## solid Pb(C6H12NS2)2 (C6H12NS2 has SMILES CCN(C(=S)[S-])C(C)C), molecular crystal, space group C2/c, 2 formula units per primitive cell
PBE0-D4//rev-vdW-DF2 results
remark: the same calculation in rev-vdW-DF2 missed its lab check on differences between like compounds
enthalpy change on sublimation at 298 K: 159.2 kJ mol⁻¹